Simulation summary

Q: What does r2SCAN+rVV10 give for K2NaTlP2 (space group Ibam)?
A: The formation energy is -0.41 eV per atom.